Compound, Symmetry, System, Theory, Lowest of the three local vibrational mode energies of F (host atoms fixed) [meV], Intermediate ħω of the three localized F modes in a rigid host lattice [meV], Highest of the three localised-mode energies of fluorine (frozen host) [meV]
molybdenum monocarbide, #187, "fluorine trapped by the carbon vacancy, F coordinated by 6 Mo and 8 C", DFT (r2SCAN), 44, 44, 44